Computed values

r2SCAN meta-GGA run on Cu1 In1 S2 [Cm], (0 1 0) face finished: r2SCAN E_ads(H2, molecular) = -0.08 eV
r2SCAN meta-GGA run on Ge1 Mg1 Mo2 O12 Ta2 [Cmmm], (0 1 0) face finished: r2SCAN E_ads(H2, molecular) = -0.11 eV
r2SCAN meta-GGA run on Bi1 O7 W2 [P2/c], (1 0 0) face finished: r2SCAN E_ads(H2, molecular) = -0.08 eV
r2SCAN meta-GGA run on WReO6 [P4/mmm], (110) surface finished: r2SCAN E_ads(H2, molecular) = -0.11 eV
r2SCAN meta-GGA run on S1 V1 [P63/mmc], (0 1 0) face finished: r2SCAN E_ads(H2, molecular) = -0.33 eV
r2SCAN meta-GGA run on As3 Co4 Sb9 [R-3], (10-11) face finished: r2SCAN E_ads(H2, molecular) = -0.46 eV
r2SCAN meta-GGA run on Ru1 Te1 Ti1 [F-43m], (1 1 0) face finished: r2SCAN E_ads(H2, molecular) = -0.32 eV
r2SCAN meta-GGA run on Ge2 S3 Sc5 [Cmmm], (0 1 0) face finished: r2SCAN E_ads(H2, molecular) = -0.16 eV
r2SCAN meta-GGA run on Ni2Al2Si [P-3m1], (01-11) surface finished: r2SCAN E_ads(H2, molecular) = -0.15 eV
r2SCAN meta-GGA run on NiRhCu2ZnAl3 [R3m], (0001) surface finished: r2SCAN E_ads(H2, molecular) = -0.20 eV
r2SCAN meta-GGA run on C1 Ca1 N3 Th3 [Pm-3m], (1 0 0) face finished: r2SCAN E_ads(H2, molecular) = -0.08 eV
r2SCAN meta-GGA run on Ba1 Nb3 O9 Rb1 Ta2 [P4mm], (0 0 1) face finished: r2SCAN E_ads(H2, molecular) = -0.23 eV
r2SCAN meta-GGA run on Bi1 Ru3 Sb5 [Pc], (0 1 0) face finished: r2SCAN E_ads(H2, molecular) = -0.65 eV
r2SCAN meta-GGA run on monoclinic MoO2 [P21/c], (0 1 1) face finished: r2SCAN E_ads(H2, molecular) = -0.46 eV
r2SCAN meta-GGA run on Cd1 Mg1 Te2 [P-4m2], (1 1 2) face finished: r2SCAN E_ads(H2, molecular) = -0.09 eV